First-principles data

hexagonal Ir3Ti2Hf3 in P63/mcm, No. 193
functional: r2SCAN meta-GGA
magnitude of C_Q(Ti): 18.5 MHz
highest nuclear quadrupole resonance frequency of titanium: 3.96 MHz

monoclinic Mo6CuSe6 in C2/m, No. 12
functional: r2SCAN+rVV10
worst-axis ρ_0λ: 178 ×10⁻¹⁶ Ω m²

scheelite-type SrMoO4 in I41/a
functional: r2SCAN meta-GGA
m_h (∥ ab): 2.6 m0
c-axis hole mass m_h,c: 12 m0

orthorhombic IrCs2OCl5 in Cmcm, No. 63
functional: HSE06 hybrid DFT
calculated band gap: 2.84 eV

orthorhombic ZnNbZr6 in Fmmm, No. 69
functional: r2SCAN meta-GGA
worst-axis ρ_0λ: 17.1 ×10⁻¹⁶ Ω m²

LiAgZnF4 in Imma
functional: r2SCAN meta-GGA
average atomic basin volume of lithium from Bader analysis: 3.2 Å3
average atomic basin volume of silver from Bader analysis: 20.3 Å3
average atomic basin volume of zinc from Bader analysis: 9.0 Å3
average atomic basin volume of fluorine from Bader analysis: 14.0 Å3

Ti2ReHg in P4/mmm
functional: r2SCAN meta-GGA
average atomic basin volume of titanium from Bader analysis: 10.2 Å3
average atomic basin volume of rhenium from Bader analysis: 22.6 Å3
average atomic basin volume of mercury from Bader analysis: 24.0 Å3

rhombohedral Al3Pd4Sc in R-3m, No. 166
functional: r2SCAN meta-GGA
hyperbolic window width: 0.00 eV
average interband ε₂ between 800 and 2500 nm: 19

tetragonal Hf2N in I41/amd, No. 141
functional: r2SCAN meta-GGA
elastic stiffness C11: 336 GPa
elastic stiffness C12: 161 GPa
elastic stiffness C13: 110 GPa
elastic stiffness C33: 297 GPa
elastic stiffness C44: 113 GPa
elastic stiffness C66: 77.3 GPa

Fe8Ir in I4/mmm
functional: r2SCAN meta-GGA
magnetic moment per atom: 2.50 μB per atom

TlFeCl3 in C2/c
functional: HSE06 hybrid DFT
largest unsigned sphere-projected magnetic moment among iron sites: 3.58 μ_B

tetragonal IrScCa in P4/nmm, No. 129
functional: r2SCAN meta-GGA
density of electronic states at ε_F: 0.33 per eV per atom

orthorhombic Al5Ir6Nb in Immm, No. 71
functional: r2SCAN meta-GGA
real part of the dielectric function at 633 nm: 9.0
imaginary permittivity ε″ at 633 nm: 17

Sc2Rh2O7 in Fd-3m
functional: r2SCAN meta-GGA
magnetic moment per atom: 0.18 μB per atom

orthorhombic Ga2Sr3Si3 in Cmcm, No. 63
functional: r2SCAN meta-GGA
CIELAB lightness L*: 71
colour parameter a*: -1
CIELAB b*: 0.00
C* value in CIELAB color space: 1

RbLiCeCl6 in P-31c
functional: r2SCAN+rVV10
minimum lithium–chlorine bond distance d_min: 2.57 Å
minimum cerium–chlorine bond distance d_min: 2.63 Å
minimum rubidium–chlorine bond distance d_min: 3.23 Å

triclinic MnRbO2 in P-1, No. 2
functional: r2SCAN+U shifted to the HSE06 gap
n_∞: 1.85
high-frequency dielectric constant: 3.42
index of refraction n for 589 nm light: 1.90
Δn(λ → ∞): 0.274
birefringence value (Δn) at λ = 589 nm: 0.315
constringence: 22

hexagonal TmNa3Si2O7 in P63, No. 173
functional: r2SCAN meta-GGA
effective mass of electrons in the (001) plane: 0.53 m0
electron m* (∥ c): 0.51 m0

tetragonal Mn4ZrYGe4 in P4/mmm, No. 123
functional: r2SCAN meta-GGA
volume-normalized absorption cross section of a small nanosphere in water (400–700 nm): 12 μm²/μm³
volume-normalized absorption cross section of a small nanosphere in water (700–1350 nm): 5.7 μm²/μm³

tetragonal Ga2Ni in I4/mmm, No. 139
functional: r2SCAN meta-GGA
spectral reflectance R(λ) at 450 nm: 49 %
spectral reflectance R(λ) at 550 nm: 52 %
spectral reflectance R(λ) at 633 nm: 53 %
spectral reflectance R(λ) at 650 nm: 53 %

hexagonal AlCrTiC in P63mc, No. 186
functional: r2SCAN meta-GGA
formation energy: -0.45 eV per atom

orthorhombic Zn2AgSr in Pmn21, No. 31
functional: r2SCAN meta-GGA
calculated band gap: 0.00 eV

rhombohedral Ag6BrF7 in R3, No. 146
functional: r2SCAN meta-GGA
average Bader charge of Ag: 0.88 e
average Bader charge of Br: -0.23 e
average Bader charge of F: -0.72 e

Li(H2SO4)3(HSO4) in P1
functional: r2SCAN+rVV10
V_zz(Li): -0.056 ×10²¹ V/m²
asymmetry parameter of the electric field gradient at Li: 0.52
magnitude of C_Q(Li): 0.054 MHz
highest nuclear quadrupole resonance frequency of lithium: 0.028 MHz